DFT (PBEsol) predicts that AtCa₂O₆Rb [R-3, rhombohedral] (on the lattice of RbSr2O6At) (remark: without LO-TO splitting) has a highest-frequency Γ mode without LO–TO splitting of 631 cm^-1.